Simulation summary

- dried non-crystalline SiO2 featuring exposed, strained Si sites and free OH groups at an areal density of 1.4 nm⁻², reaction MoCl5 → MoCl4* + Cl* at a full inhibitor layer of aniline (bound by aniline → C6H6N* + H*; 1.4 per nm²), slab cell with a surface area of 1.45 nm²: r²SCAN+rVV10 (remark: one patch of a glass that a learned potential made; the slab has a lower form) Bader atomic charge of the Si atom taking part in the reaction, at the transition state 3.24 e, Bader atomic charge of the O atom taking part in the reaction, at the transition state -1.47 e, Bader atomic charge of the Mo atom taking part in the reaction, at the transition state 2.12 e, Bader atomic charge of the Cl atom taking part in the reaction, at the transition state -0.69 e